{"formula": "GeSnTeSe", "sg": "Cm", "xc": "PBEsol", "mean distance from Te to its 3 nearest neighbours [Å]": 2.888}
{"formula": "Ga2SeTeS", "sg": "Cc", "xc": "r2SCAN", "mean distance from Te to its 3 nearest neighbours [Å]": 2.636, "mean distance from S to its 3 nearest neighbours [Å]": 2.358}
{"formula": "Bi2TeSe2", "sg": "C2/m", "xc": "r²SCAN+D3(BJ)", "mean distance from Te to its 3 nearest neighbours [Å]": 3.034, "mean distance from Se to its 3 nearest neighbours [Å]": 2.961}
{"formula": "La2TeSeO6F2", "sg": "P1", "xc": "r2SCAN", "mean distance from Te to its 3 nearest neighbours [Å]": 1.871}